## SiH₃ adsorbed on the clean Ru(0001) surface, adsorbed without dissociation, 0.99/nm²
vdW-DF2 results
remark: at best metastable, as a reacted form is lower in r2SCAN+rVV10
min. d(H–Ru), adsorbate H to surface Ru: 1.75 angstrom